rev-vdW-DF2 gives the reaction Co(iPr-dad)2* → Co(iPr-dad)* + iPr-dad* on Co/Si-terminated CoSi2(110) (iPr-dad: 1,4-diisopropyl-1,4-diazabutadiene) (remark: this method missed its lab check) an activation barrier relative to the adsorbed reactant of 0.63 eV and an apparent activation energy relative to the gas-phase reactant of -1.01 eV.
optB88-vdW//rev-vdW-DF2 gives the AlClI* → AlCl* + I* step on a η2-CuAl(001) slab with Al/Cu termination, Miller indices referred to axes b < c < a (remark: the same calculation in rev-vdW-DF2 missed its lab check) an activation barrier relative to the adsorbed reactant of 0.24 eV.
r2SCAN+rVV10//rev-vdW-DF2 gives the reaction CH3OH* → CH3* + OH* on Ir(111) precovered with 1.9 hfac per nm² (1.61 nm² cell, hfac: hexafluoroacetylacetonate) (remark: the same calculation in rev-vdW-DF2 missed its lab check on clean surfaces' barriers) an activation barrier relative to the adsorbed reactant of 2.27 eV and an apparent activation energy relative to the gas-phase reactant of 1.04 eV.
rev-vdW-DF2 gives the elementary step SiH2I2* → SiH2I* + I* on tetragonal MoSi2(112) (Si termination) with N(CH3)2 pre-adsorbed at 4.0 per nm² (1.24 nm² cell) (remark: this method missed its lab check on clean surfaces' barriers; the barrier may be too high, as the path starts above the reactants' lowest state; the surface itself rearranges; the layer rearranges into a higher form than its reference, and a lower one may exist; DFT didn't follow the whole path) an activation barrier relative to the adsorbed reactant of 1.42 eV, a transition-state energy relative to the separately adsorbed products of 2.18 eV, an apparent activation energy relative to the gas-phase reactant of 1.01 eV and a change in apparent activation energy relative to the clean surface, both measured from the gas phase of 1.47 eV.
optB88-vdW//rev-vdW-DF2 gives the reaction Al(dmap)I* → AlI* + dmap* on Al-terminated NiAl(100) (dmap: 1-dimethylamino-2-propoxide) (remark: the same calculation in rev-vdW-DF2 missed its lab check; the barrier may be far too high, as the path may not begin at the reactant's lowest pose; DFT didn't follow the whole path) an activation barrier relative to the adsorbed reactant of 0.69 eV.
RPBE//rev-vdW-DF2 predicts that the reaction Ru(C6H6)(chd)* → Ru(cyclo[CCHCHCHCHCH])(chd)* + H* on Al-terminated RuAl(100) precovered with 16.1 H per nm² (1.61 nm² cell, chd: 1,3-cyclohexadiene) (remark: the barrier may be too high, as the path starts above the reactants' lowest state) has an activation barrier relative to the adsorbed reactant of 1.27 eV.
rev-vdW-DF2 predicts that the reaction Ti(N(CH3)2)2Cl2* → Ti(N(CH3)2)Cl2* + N(CH3)2* on Si-terminated C54-TiSi2(111) precovered with 8.8 Cl per nm² (1.36 nm² cell) (remark: this method missed its lab check on clean surfaces' barriers; the surface itself rearranges; the layer rearranges into a lower form than its reference; counts from the reactant's rearranged layer; the top may be too high, as its layer is in a higher form than the reactant's; the search may have missed a lower arrangement of the layer; may include a further rebuilding of the surface; DFT didn't follow the whole path) has an activation barrier relative to the adsorbed reactant of 3.73 eV.
rev-vdW-DF2 gives the dissociation of BOC(CF3)(CHC(CF3)(O))* into hfac* and B* on Rh(100) (hfac: hexafluoroacetylacetonate) (remark: this method missed its lab check) an activation barrier relative to the adsorbed reactant of 1.04 eV.
optB88-vdW//rev-vdW-DF2 predicts that the reaction Hf(CpH)* → Hf* + CpH* on Hf/N-terminated HfN(100) (remark: the same calculation in rev-vdW-DF2 missed its lab check; DFT didn't follow the whole path) has an activation barrier relative to the adsorbed reactant of 2.15 eV.
optB88-vdW//rev-vdW-DF2 gives CoCl2* dissociation to CoCl* and Cl* on the Al/Co-terminated CoAl(110) surface at a preadsorbed CH3 coverage of 6.6 nm⁻² (0.91 nm² cell) (remark: the same calculation in rev-vdW-DF2 missed its lab check on clean surfaces' barriers; the layer rearranges into a higher form than its reference, and a lower one may exist) an activation barrier relative to the adsorbed reactant of 0.62 eV.
r2SCAN+rVV10//rev-vdW-DF2 gives Pt(CH2CHCH2)(CH2CHCH)* → Pt(CH2CHCH2)* + CH2CHCH* on Pt(111) (remark: the same calculation in rev-vdW-DF2 missed its lab check) an activation barrier relative to the adsorbed reactant of 0.37 eV.
rev-vdW-DF2 predicts that the decomposition of Ni(CH2CHCH2)2* to Ni(CH2CHCH2)* + CH2CHCH2* on H-covered Ni/Si-terminated NiSi(111) at 2.6 H/nm² (1.16 nm² cell) (remark: this method missed its lab check on clean surfaces' barriers; the layer rearranges into a higher form than its reference, and a lower one may exist) has an activation barrier relative to the adsorbed reactant of 0.43 eV, an apparent activation energy relative to the gas-phase reactant of -1.88 eV and a change in apparent activation energy relative to the clean surface, both measured from the gas phase of 0.72 eV.
r2SCAN+rVV10//rev-vdW-DF2 predicts that the reaction SiH3CH3* → SiH2CH3* + H* on Co/Si-terminated CoSi(100) precovered with 1.9 (EtCp) per nm² (1.56 nm² cell) (remark: the same calculation in rev-vdW-DF2 missed its lab check on clean surfaces' barriers; it may split as it lands; the slab's lower magnetic state isn't used) has an activation barrier relative to the adsorbed reactant of 0.15 eV.
r2SCAN+rVV10//rev-vdW-DF2 gives CH3CH(CH3)OH(ads) → CH3C(CH3)OH(ads) + H(ads) on Ru(0001) at an O precoverage of 9.8 nm⁻² (1.02 nm² cell) (remark: the same calculation in rev-vdW-DF2 missed its lab check on clean surfaces' barriers; the barrier may be too high, as the path starts above the reactants' lowest state; the barrier may be too low, as DFT didn't follow the whole path) an activation barrier relative to the adsorbed reactant of 1.60 eV and an apparent activation energy relative to the gas-phase reactant of 0.14 eV.
RPBE//rev-vdW-DF2 predicts that the dissociation of SiH3CH3* into SiH2CH3* and H* on the Si-terminated NiSi2(111) surface precovered with 15.6 Si atoms/nm² (1.15 nm² cell) (remark: the reactant is unbound in this method, so this means little) has an activation barrier relative to the adsorbed reactant of 1.01 eV.
r2SCAN+rVV10//rev-vdW-DF2 predicts that the reaction AlH3(N(CH3)3)* → AlH3* + N(CH3)3* on Al/Ir-terminated IrAl(110) precovered with 2.9 CH2CHCH2 per nm² (1.02 nm² cell) (remark: the same calculation in rev-vdW-DF2 missed its lab check on clean surfaces' barriers; a bond is so stretched that an adsorbate may be little more than its pieces; the barrier may be far too high, as the path may not begin at the reactant's lowest pose; only an estimate, as no saddle converged) has an activation barrier relative to the adsorbed reactant of 0.87 eV.
optB88-vdW//rev-vdW-DF2 gives the reaction (CH3)3CNH2* → (CH3)3CNH* + H* on Mo(110) precovered with 2.3 (EtCp) per nm² (1.75 nm² cell) (remark: the same calculation in rev-vdW-DF2 missed its lab check on clean surfaces' barriers) an activation barrier relative to the adsorbed reactant of 0.78 eV.
optB88-vdW//rev-vdW-DF2 gives the reaction ZrCp2Cl* → ZrCpCl* + (Cp)* on Si-terminated ZrSi2(021) (axes c < a < b) (remark: the same calculation in rev-vdW-DF2 missed its lab check; DFT didn't follow the whole path) an activation barrier relative to the adsorbed reactant of 1.05 eV.
r2SCAN+rVV10//rev-vdW-DF2 predicts that the reaction (Cp)* → cyclo[CCHCHCHCH]* + H* on Mo/N-terminated β-Mo2N(001) (remark: the same calculation in rev-vdW-DF2 missed its lab check) has an activation barrier relative to the adsorbed reactant of 0.64 eV.
optB88-vdW//rev-vdW-DF2 gives the reaction CH2NCHCH* → CHCHN* + CH2* on Al-terminated Ni2Al3(10-11) (remark: the same calculation in rev-vdW-DF2 missed its lab check) an activation barrier relative to the adsorbed reactant of 1.13 eV.
optB88-vdW//rev-vdW-DF2 gives the reaction Al(N(CH3)2)(acac)* → Al(N(CH3)2)* + acac* on Al/Cu-terminated θ-CuAl2(101) (acac: acetylacetonate) (remark: the same calculation in rev-vdW-DF2 missed its lab check; DFT didn't follow the whole path) an activation barrier relative to the adsorbed reactant of 1.49 eV.
rev-vdW-DF2 predicts that the reaction PtCl2(CO)2* → PtCl2(CO)* + CO* on Si-terminated PtSi(011) (axes b < a < c) precovered with 17.7 Pt per nm² (1.58 nm² cell) (remark: this method missed its lab check on clean surfaces' barriers; the surface itself rearranges; an adsorbed state may be short-lived) has an activation barrier relative to the adsorbed reactant of 0.01 eV.
r2SCAN+rVV10//rev-vdW-DF2 gives the reaction SiCl4* → SiCl3* + Cl* on Ru/Si-terminated CsCl-type RuSi(110) precovered with 12.3 O per nm² (0.97 nm² cell) (remark: the same calculation in rev-vdW-DF2 missed its lab check on clean surfaces' barriers; the surface itself rearranges; the layer rearranges into a lower form than its reference; an adsorbed state may be short-lived; the layer has a lower arrangement that the search missed; counts from the reactant's rearranged layer; the search may have missed a lower arrangement of the layer; may include a further rebuilding of the surface; only an estimate, as no saddle converged; DFT didn't follow the whole path) an activation barrier relative to the adsorbed reactant of 2.20 eV.
rev-vdW-DF2 gives the elementary step WOCl4* → WOCl3* + Cl* on tetragonal WSi2(112) (Si termination) with N(CH3)2 pre-adsorbed at 3.2 per nm² (1.24 nm² cell) (remark: this method missed its lab check on clean surfaces' barriers; the layer rearranges into a higher form than its reference, and a lower one may exist) an activation barrier relative to the adsorbed reactant of 1.07 eV.
optB88-vdW//rev-vdW-DF2 predicts that the reaction AlH2I* → AlH2* + I* on Al-terminated D023-ZrAl3(110) (remark: the same calculation in rev-vdW-DF2 missed its lab check) has an activation barrier relative to the adsorbed reactant of 0.15 eV and an apparent activation energy relative to the gas-phase reactant of -2.11 eV.
optB88-vdW//rev-vdW-DF2 gives the reaction Ti(N(CH3)2)Cl* → TiCl* + N(CH3)2* on Si/Ti-terminated Ti5Si3(0001) (remark: the same calculation in rev-vdW-DF2 missed its lab check; the program warned about an electronic state) an activation barrier relative to the adsorbed reactant of 0.52 eV.
RPBE//rev-vdW-DF2 predicts that dissociation of adsorbed H2O2 into 2 adsorbed OH on Co(0001) (remark: only an estimate, as no saddle converged) has an activation barrier relative to the adsorbed reactant of 0.14 eV and an apparent activation energy relative to the gas-phase reactant of 0.09 eV.
rev-vdW-DF2 gives the reaction AlH3(N(CH3)3)* → AlH2(N(CH3)3)* + H* on Al-terminated Al3Ti(110) precovered with 6.4 I per nm² (1.4 nm² cell) (remark: this method missed its lab check on clean surfaces' barriers; an adsorbed state may be short-lived; the layer has a lower arrangement that the search missed) an activation barrier relative to the adsorbed reactant of 0.18 eV.
r2SCAN+rVV10//rev-vdW-DF2 predicts that the reaction Ti(NH3)Cp2* → Ti(NH2)Cp2* + H* on N/Ti-terminated TiN(100) (remark: the same calculation in rev-vdW-DF2 missed its lab check; the barrier may be far too high, as the path may not begin at the reactant's lowest pose) has an activation barrier relative to the adsorbed reactant of 0.79 eV.
optB88-vdW//rev-vdW-DF2 gives the reaction Ta(NH3)Cp(CO)* → Ta(NH3)(Cp)* + CO* on N-terminated ε-TaN(10-11) (remark: the same calculation in rev-vdW-DF2 missed its lab check) an activation barrier relative to the adsorbed reactant of 0.72 eV.